First-principles data

an unsupported 8-cation-layer (011) slab cleaved from ferroelectric o-Hf$_{0.5}$Zr$_{0.5}$O$_2$ (Pca21) (polar axis along c, alternating Hf and Zr planes, 3 HF adsorbed per 37 Å² surface cell on each side) was studied in r2SCAN on r2SCAN+rVV10 geometries (remark: not checked against measurements; includes the effect of the field from its faces' net charge; the bare film is only metastable), where its energy change from the bare film (per HF taken up, negative if favorable) equals -2.005 eV.
The Si-As pair (Si$_{Ge}$–As$_{Ge}$) in rutile GeO$_2$ (space group P4$_2$/mnm) (most favourable atomic arrangement for each defect charge) was studied in DFT-r2SCAN (remark: not checked against measurements), where its lowest principal value of the elastic dipole (positive if it expands the crystal) (charge -1, Fermi level at the valence band top) equals 3.1 eV, its middle principal value of the elastic dipole (positive if it expands the crystal) (charge -1, Fermi level at the valence band top) equals 13.3 eV and its highest principal value of the elastic dipole (positive if it expands the crystal) (charge -1, Fermi level at the valence band top) equals 13.6 eV.
An ordered monolayer of the carboxylic acid C11H5F17O2 (R-COOH → RCOO* + H*, R = 1H,1H,2H,2H-perfluorodecyl, H* on a surface anion) on bare hexagonal La2O3(0001) (3.74 molecules per nm², 2 per cell) was studied in rev-vdW-DF2 (remark: includes a rearrangement of the surface), where its number of gauche bonds in the tails equals 0 per cell, its mean number of bonds to the surface equals 4 per molecule and its mean bond length from the molecule's O to the surface's La equals 2.79 Å.
Within DLPNO-CCSD(T)/CBS//B3LYP-D4 plus ωB97M-V/SMD solvation, the wet-chemical step in which aqueous HF$_2$⁻ breaks the Si-Br bond on post-halogen-etch silicon (modeled as the cluster Si(SiH$_3$)$_3$-Br) (no explicit water beyond the model, etchant concentration 1 mol·L⁻¹, associative mechanism) (remark: this method missed its lab check; rough, as its top isn't a saddle; with so few waters the barrier may be far off) is found to have a Gibbs energy barrier at 25 °C (largest rise from the reactants or any minimum reached first) of 27.2 kJ/mol and a log10 of the Eyring rate per bond in s⁻¹ (25 °C, 1 mol/L of etchant) of 8.0.